Task: estimate the vdW-DF2 result for tetragonal ordered Hf$_{1.5}$Ti$_{0.5}$Rh (space group P4/mmm, tetragonal).
Answer: D(E) averaged from about 0.2 eV below to about 0.2 eV above E$_{F}$ 0.973 states/eV per atom

Task: estimate the r2SCAN meta-GGA result for Ca2Co3Au (space group R-3m) (-2% biaxial strain in the (10-10) plane) (remark: without LO-TO splitting).
Answer: maximum zone-center phonon frequency (no LO-TO splitting) 245 cm⁻¹